Simulation summary

Si diffusion along the Σ11 (332)[1-10] symmetric tilt grain boundary in bcc W by RPBE (remark: the same calculation in r2SCAN missed its lab check) => segregation energy relative to the most stable site in bulk W (negative = favourable) -1.16 eV